DFT results

According to PET-OMAD-S (machine-learned potential), InGa₃Al₂P₆ (space group Cm) has a Debye temperature from elastic constants of 394.2 K.
According to PBEsol, WReO6 (space group P4/mmm) has a Debye temperature from elastic constants of 592.3 K.